formula; symmetry; case; theory; remark; result
amorphous Si2N2O with 1.7 NH2, 3.4 OH and 3.4 NH per nm²; -; B2H6 adsorbed, 1.18 nm² cell; r2SCAN+rVV10; "not checked against measurements; one patch of a glass that a learned potential made; the slab has a lower form"; energy change on adsorption of the intact molecule (negative if bound) -0.38 eV
monoclinic HfO2; P21/c; As on O's site, threefold O site, charge -1, As relaxed off the site, no free-carrier scattering, 1e20 defects/cm³, averaged over directions; r2SCAN + T-matrix and Boltzmann transport; "this method missed its lab check on dopants that give free carriers; the defect's scattering is probably a little low; the host's anharmonic force constants fit less well than usual"; "lattice thermal conductivity suppression (1 − κ_L/κ_L,0) at 300 K 28 %; defect-induced thermal resistivity at 300 K 30 m K/kW"